## Hg5Se2Te3 (space group R3m), +3% biaxial strain in the (001) plane, other dimensions held
Stillinger-Weber (force field) results
remark: without LO-TO splitting
highest zone-center phonon: 191 cm-1

## titanium orthosilicate (space group F4̄3m)
DFT-PBE results
lattice constant a: 7.946 Å
density: 1.853 g/cm³
mean distance to the nearest neighbour: 1.662 Å
shortest distance from Si to its first shell of neighbours: 1.632 Å
longest distance from Si to its first shell of neighbours: 1.632 Å

## GaMo₃ (space group Pm3̄n), at the lattice parameters of V₃Ga
DFT-PBEsol results
mean distance to the nearest neighbour: 2.432 Å
mean distance from the Mo site to its 14 nearest neighbours: 2.745 Å

## NbTaLi₂O₆ (space group C2), +1.5% [010] uniaxial strain
revPBE results
hole mass (harmonic mean over directions): 1.584 m_e